α-Al2O3 [R-3c], Hf on Al's site next to Zn on Al's site, charge -1, spin 1/2, about C1 symmetry, nucleus: Zn with 6 O at 1.91 to 2.25 Å, part of the defect, 2.82 Å from the atom with the most spin by HSE06 (remark: the isotropic part lacks core polarization) -> smallest-magnitude principal value of the ⁶⁷Zn hyperfine tensor 1.93 MHz, principal component of A(⁶⁷Zn) with the second-largest absolute value 2.17 MHz, ⁶⁷Zn HFC tensor eigenvalue of greatest magnitude 3.34 MHz
wurtzite ZnO [P63mc], Na on Zn's site next to S on O's site, charge 0, spin 1/2, about C3v symmetry, nucleus: Zn with 3 O at 1.93 to 1.96 Å and 1 S at 2.28 Å, 2.28 Å from the atom with the most spin, mean of 3 alike by HSE06 (remark: this charge is never the stable one; the isotropic part lacks core polarization) -> smallest-magnitude principal value of the ⁶⁷Zn hyperfine tensor -10.8 MHz, principal component of A(⁶⁷Zn) with the second-largest absolute value -11.7 MHz, ⁶⁷Zn HFC tensor eigenvalue of greatest magnitude -15.3 MHz
beta-Ga2O3 [C2/m, no. 12], complex of Ga-site Zn and O-site N (Zn_{Ga}–N_{O}), charge +3, spin 1/2, on the Ga site with 4 O at a mean 1.84 Å and the O site with 3 Ga at a mean 1.91 Å, about Cs symmetry, nucleus: Zn with 3 O at 1.85 to 1.92 Å, part of the defect, 2.35 Å from the atom with the most spin by HSE06 (remark: the isotropic part lacks core polarization) -> smallest-magnitude principal value of the ⁶⁷Zn hyperfine tensor -1.50 MHz, principal component of A(⁶⁷Zn) with the second-largest absolute value -8.87 MHz, ⁶⁷Zn HFC tensor eigenvalue of greatest magnitude -10.5 MHz
AlN, complex of Al-site Zn and Al-site Mg (Zn_{Al}–Mg_{Al}), charge 0, spin 1, about Cs symmetry, nucleus: Zn with 4 N at 1.93 to 2.13 Å, part of the defect, 2.06 Å from the atom with the most spin by HSE06 (remark: the isotropic part lacks core polarization) -> smallest-magnitude principal value of the ⁶⁷Zn hyperfine tensor -54.1 MHz, principal component of A(⁶⁷Zn) with the second-largest absolute value -62.5 MHz, ⁶⁷Zn HFC tensor eigenvalue of greatest magnitude -68.6 MHz